Task: estimate the r2SCAN result for Ca₂IrH₅ in #129.
Answer: computed smallest valence-to-conduction band separation at the same k-point 1.00 eV

Q: What does r2SCANh give for Ba2CaPoO6 in Fm-3m?
A: The computed smallest valence-to-conduction band separation at the same k-point is 3.29 eV, the computed energy gap including spin-orbit interaction is 3.33 eV, the D_calc is 6.56 g/cm³ and the energy above the convex hull of competing phases is 5 meV per atom.

Q: What does r2SCAN give for BaMnAsP in #44?
A: The computed smallest valence-to-conduction band separation at the same k-point is 0.45 eV.

Q: What does HSE06 give for strontium sulphate (SrSO₄) in #141?
A: The computed smallest valence-to-conduction band separation at the same k-point is 7.59 eV, the D_calc is 3.58 g/cm³ and the energy above the convex hull of competing phases is 39 meV per atom.
Experimentally, SrSO4 (celestite, Pnma) has a density of 3.971 g/cm³.